Computed values

Task: estimate the r2SCANh result for Na2PbSnCl6 (R3).
Answer: calculated band gap 4.29 eV

Q: What does mBJ give for YCd2SbO6 (R3)?
A: The calculated band gap is 3.89 eV.

Q: What does DFT-HSE06 give for zinc-blende indium(III) nitride (+1.6% biaxial (001) strain at constant perpendicular cell length)?
A: The calculated band gap is 0.38 eV.
Experiment gives unstrained InN (zincblende, F-43m) a band gap of 0.61 eV (direct).

Q: What does HSE06+D3(BJ) give for trigonal Hf3S2Se3Te (P3m1, #156) (biaxial ε∥ = -1.6%, (0001) plane)?
A: The calculated band gap is 0.00 eV.

Task: estimate the DFT (LDA) result for cubic NbV4W (F-43m, #216).
Answer: calculated band gap 0.00 eV

Task: estimate the DFT-PBEsol result for trigonal Na2SrO2 (P-3m1, #164).
Answer: calculated band gap 2.71 eV

Task: estimate the DFT-r2SCAN result for monoclinic LaCuSe2 (C2/m, #12).
Answer: calculated band gap 1.74 eV

Task: estimate the CAM-B3LYP result for rhombohedral CdAlSbSe (R3m, #160) (biaxial ε∥ = -2%, (0001) plane).
Answer: calculated band gap 3.65 eV

Task: estimate the DD-RSH-CAM result for Na3TiF7 (R3m).
Answer: calculated band gap 11.24 eV

Q: What does DFT-PBEsol give for rhombohedral Cu5Pd (R32, #155)?
A: The calculated band gap is 0.00 eV.

Task: estimate the DFT-PBEsol result for tetragonal RuCuGa2 (P4/mmm, #123).
Answer: calculated band gap 0.00 eV

Q: What does DFT-PBEsol give for tetragonal LaScP (I4/mmm, #139)?
A: The calculated band gap is 0.00 eV.

Q: What does DD-RSH-CAM give for orthorhombic In2Ga2PAs3 (Pmm2, #25)?
A: The calculated band gap is 0.84 eV.

Task: estimate the TASK result for trigonal Sc3GaAl2N6 (P-3m1, #164).
Answer: calculated band gap 1.83 eV

Q: What does DFT-r2SCAN give for triclinic Sc3CuO6 (P-1, #2)?
A: The calculated band gap is 1.10 eV.

Task: estimate the DFT-HSE06 result for tetragonal NbVCu2Ge4 (P4mm, #99).
Answer: calculated band gap 0.00 eV

Task: estimate the mBEEF result for tetragonal CaMnRhP2 (I-4m2, #119) (+1% uniaxial deformation along [100]).
Answer: calculated band gap 0.00 eV

Q: What does DFT-HSE06 give for Al2InP3 (P6322) (-2.4% biaxial strain in the (10-10) plane)?
A: The calculated band gap is 0.00 eV.

Q: What does DFT-PBEsol give for Ba2SrRuO6 (I4/m) (-1% biaxial strain in the (001) plane) (remark: not the ground state)?
A: The calculated band gap is 0.00 eV.

Task: estimate the DFT-PBEsol result for cubic BaSrCaMoO6 (F-43m, #216).
Answer: calculated band gap 2.10 eV

Task: estimate the r2SCAN+SOC result for orthorhombic GaInPSb (I2_12_12_1, #24) (remark: doubtful: the gap is so narrow that the bands may be crossed or inverted).
Answer: calculated band gap 0.12 eV

Task: estimate the r2SCAN+SOC result for ScZrP2 (R-3m).
Answer: calculated band gap 0.00 eV

Task: estimate the HSEsol result for CoSnF6 (R-3).
Answer: calculated band gap 3.97 eV

Task: estimate the DFT-PBEsol result for rhombohedral CaLaBiTe (R3m, #160) (remark: doubtful: the gap is so narrow that the bands may be crossed or inverted).
Answer: calculated band gap 0.13 eV